DFT results

With MACE-MPA-0 (machine-learned potential), we obtain for a neutral Ni vacancy (site 4 of 4) in YZr2Ni9 (space group P4/mmm) (48-atom cell, from the pure elements) a formation enthalpy of 1.2 eV. Calculations on the neutral tellurium vacancy (site 1 of 2) in Y<sub>8</sub>BTe<sub>4</sub>S<sub>3</sub> (space group R-3m) (32-atom cell, from the pure elements) with DFT-HSE06 (remark: doubtful: it includes the strain energy of another functional's geometry) yield a formation enthalpy of 3.9 eV. Calculations on the neutral manganese vacancy in MnB<sub>2</sub>GeO<sub>6</sub> (space group R-3) (40-atom cell, from the pure elements) with r2SCAN+rVV10 yield a formation enthalpy of 5.6 eV. With PET-OMat-S (machine-learned potential), we obtain for a neutral C interstitial in Y8GeAs3Te3 (space group R-3m) (30-atom cell, from the pure elements) a formation enthalpy of -0.3 eV. With TM, we obtain for the neutral lanthanum vacancy in LaRhSb<sub>2</sub> (space group C2/m) (32-atom cell, from the pure elements) (remark: doubtful: it includes the strain energy of another functional's geometry) a formation enthalpy of 4.2 eV. Calculations on a neutral Pt-on-Y antisite in Y2RhPt5 (space group Pbam) (32-atom cell, from the pure elements) with MACE-MPA-0 (machine-learned potential) yield a formation enthalpy of 4.2 eV. With DFT-HSE06, we obtain for neutral hydrogen at an interstitial site in BaMn<sub>2</sub>As<sub>2</sub>O (space group P4/mmm) (24-atom cell, from the pure elements) (remark: doubtful: it includes the strain energy of another functional's geometry) a formation enthalpy of 1.4 eV. Calculations on the neutral boron vacancy (site 2 of 2) in In<sub>2</sub>BAs<sub>3</sub> (space group P3m1) (48-atom cell, from the pure elements) with DFT-r2SCAN (remark: doubtful) yield a formation enthalpy of -0.5 eV.